DFT results

## GaAl₅N₆ (space group Cm, #8)
DFT-PBEsol results
computed lowest direct bandgap: 3.498 eV

## AlNbO₄ (space group P4̄m2, #115)
DFT-r2SCAN results
computed lowest direct bandgap: 2.512 eV

## Zr₃HfO₈ (space group P4/mmm, #123)
HSE06@PBE results
computed lowest direct bandgap: 5.417 eV

## AlB2N3 (space group Cmc21), +1.2% shear strain between [010] and [001]
HSE06+D3(BJ) results
computed lowest direct bandgap: 5.775 eV